compound	case	method	remark	theoretical centroid of the minority-spin Zn p-derived in-gap level, measured from the valence band maximum [eV]	theoretical bottom of the Zn p in-gap level in the minority-spin channel, referenced to the valence band maximum [eV]	theoretical top of the spin-minority Zn p states within the gap relative to the valence band maximum [eV]	occupation of the in-gap Zn p level in the minority-spin channel [%]	on-site Zn contribution to the minority-channel Zn p state in the forbidden gap [%]
3C-SiC (F-43m) with Zn on 6.25% of the C sites (3.0×10²¹ cm⁻³)	periodic array of neutral dopants, at the undoped r2SCAN lattice, no spin-orbit coupling	DFT-r2SCAN	not checked against measurements; the valence band edge is ill-defined	1.68	1.37	2.12	50	28